First-principles data

We ran r²SCAN+rVV10 on the reaction Si3H8(g) → Si3H7* + H* (dissociative adsorption; Si3H7 goes to the Ge rest atom and H to the Ge adatom) at an adatom and the nearest rest atom (bare Ge and bare Ge) on clean Ge(111)-2×2 with adatoms (1.66 nm² cell) and found that its bond distance of the new Si-Ge bond in the product state is 2.39 angstrom and its bond distance of the new H-Ge bond in the product state is 1.55 angstrom.